First-principles data

Task: estimate the r2SCAN+rVV10//rev-vdW-DF2 result for the CH₂CH* fragmentation step giving CH₂* + CH* on a RhAl(110) slab with an Al/Rh mixed termination (remark: the same calculation in rev-vdW-DF2 missed its lab check; the saddle has no imaginary mode on a rigid slab).
Answer: forward barrier Ea,fwd, referenced to the adsorbed reactant 1.69 eV

Task: estimate the DFT-PBEsol result for polar orthorhombic (Pca21) HfO2 with Y on 12.5% of the cation sites and Ta on 12.5% of the cation sites (stress-free, one quasi-random Hf24Y4Ta4O64 cell) (remark: not checked against measurements).
Answer: a-axis lattice constant 5.242 Å, unit-cell dimension along the b axis 5.039 Å and lattice constant c 5.066 Å

Task: estimate the PBEsol ΔSCF on r2SCAN+rVV10 geometries result for a C atom (bonded to H and 2 C, and to Ir of the surface; one of 5 alike) of intact adsorbed aniline on adsorbate-free Ir(111) (surface coverage 0.98 nm⁻²) (remark: its lab check passed, but had no case like this).
Answer: BE(C 1s) relative to the Fermi edge with single-line experimental calibration 284.50 eV

Q: What does RPBE ΔSCF on r2SCAN+rVV10 geometries give for a C atom (bonded to 3 H and N) of gaseous methylamine (MeNH2) (isolated molecule)?
A: The C 1s ionization potential (IP, relative to vacuum, aligned to one experimental line) is 291.57 eV and the shift in C 1s core ionisation energy relative to carbon attached to 4 H in CH₄ gas is 0.73 eV.